rev-vdW-DF2 run on CH3NC(CH3)NC* dissociation to CH2NC(CH3)NC* + H* at the (111) surface of iridium (remark: this method missed its lab check) finished: activation energy from the adsorbed reactant = 0.50 eV
r2SCAN+rVV10//rev-vdW-DF2 run on NHNH(ads) → NHN(ads) + H(ads) on HfN(100) with mixed Hf/N termination (remark: the same calculation in rev-vdW-DF2 missed its lab check; the program warned about an electronic state) finished: activation energy from the adsorbed reactant = 1.33 eV, apparent activation barrier, referenced to the gas-phase reactant = -2.16 eV
RPBE//rev-vdW-DF2 run on Mo(H2O)N* dissociation to MoN* + H2O* on β-Mo2N(001) (Mo/N termination) finished: activation energy from the adsorbed reactant = 0.59 eV
RPBE//rev-vdW-DF2 run on the reaction C2H2* → CHC* + H* on Si-terminated TiSi(210) (axes b < c < a) finished: activation energy from the adsorbed reactant = 1.40 eV, apparent activation barrier, referenced to the gas-phase reactant = -0.39 eV
r2SCAN+rVV10//rev-vdW-DF2 run on surface reaction SiCl2N(C(CH3)(NCH3))(CH3)(ads) → SiClN(C(CH3)(NCH3))(CH3)(ads) + Cl(ads) on CoSi2(111) with Si termination (remark: the same calculation in rev-vdW-DF2 missed its lab check) finished: activation energy from the adsorbed reactant = 0.65 eV
r2SCAN+rVV10//rev-vdW-DF2 run on reaction HCl* → Cl* + H* on Mo/Si-terminated tetragonal MoSi2(110) (remark: the same calculation in rev-vdW-DF2 missed its lab check; the saddle is mainly another motion than the bond's breaking) finished: activation energy from the adsorbed reactant = 0.03 eV, apparent activation barrier, referenced to the gas-phase reactant = -0.52 eV
r2SCAN+rVV10//rev-vdW-DF2 run on elementary step Ta(CH3)2(NH3)Cl2* → Ta(CH3)2(NH2)Cl2* + H* on the N-terminated (10-11) surface of ε-phase TaN (remark: the same calculation in rev-vdW-DF2 missed its lab check; further bonds break past the saddle) finished: activation energy from the adsorbed reactant = 1.00 eV
RPBE//rev-vdW-DF2 run on the reaction Pt(CH3)2(cod)* → Pt(CH2)(CH3)(cod)* + H* on Si-terminated PtSi(011) (axes b < a < c), cod: 1,5-cyclooctadiene (remark: it probably has a faster way to split) finished: activation energy from the adsorbed reactant = 1.26 eV, apparent activation barrier, referenced to the gas-phase reactant = 1.03 eV
rev-vdW-DF2 run on reaction Ti(CH3NCH2)(N(CH3)2)Cl2* → Ti(N(CH3)2)Cl2* + CH3NCH2* on N/Ti-terminated TiN(100) (remark: this method missed its lab check) finished: activation energy from the adsorbed reactant = 1.12 eV
rev-vdW-DF2 run on the reaction SiBrCH3* → CH3* + SiBr* on Si-terminated C54-TiSi2(111) (remark: this method missed its lab check) finished: activation energy from the adsorbed reactant = 1.35 eV
optB88-vdW//rev-vdW-DF2 run on splitting of SiF(CH3)2* into co-products SiFCH3* and CH3* on the (110) face of tungsten (remark: the same calculation in rev-vdW-DF2 missed its lab check) finished: activation energy from the adsorbed reactant = 0.59 eV
optB88-vdW//rev-vdW-DF2 run on CHCHCHCHC* → CCHCHCHC* + H* on the Al-terminated θ-CuAl2(001) surface (remark: the same calculation in rev-vdW-DF2 missed its lab check) finished: activation energy from the adsorbed reactant = 0.88 eV
rev-vdW-DF2 run on cleavage of adsorbed HI into coadsorbed H and I on an Ru(0001) surface with a preexisting I coverage of 5.9 nm⁻², simulation cell of 1.02 nm² in the surface plane (remark: this method missed its lab check on clean surfaces' barriers; the saddle is mainly another motion than the bond's breaking) finished: activation energy from the adsorbed reactant = 0.19 eV, reverse barrier height, Eb,rev, from products at infinite separation on the surface = 1.31 eV
optB88-vdW//rev-vdW-DF2 run on the reaction Al(N(CH3)2)(acac)* → Al(acac)* + N(CH3)2* on Al/Co-terminated CoAl(110), acac: acetylacetonate (remark: the same calculation in rev-vdW-DF2 missed its lab check) finished: activation energy from the adsorbed reactant = 0.98 eV
r2SCAN+rVV10//rev-vdW-DF2 run on MoO(OH)Br2* → MoOBr2* + OH* on Si-terminated Mo3Si(110) (remark: the same calculation in rev-vdW-DF2 missed its lab check) finished: activation energy from the adsorbed reactant = 0.39 eV
r2SCAN+rVV10//rev-vdW-DF2 run on reaction Al(C2H5)3* → Al(C2H5)2* + C2H5* on Al/Ni-terminated NiAl(110) precovered with 6.4 Cl per nm², simulation cell of 0.94 nm² in the surface plane (remark: the same calculation in rev-vdW-DF2 missed its lab check on clean surfaces' barriers; the layer rearranges into a higher form than its reference, and a lower one may exist; it may split as it lands; the search may have missed a lower arrangement of the layer) finished: activation energy from the adsorbed reactant = 0.05 eV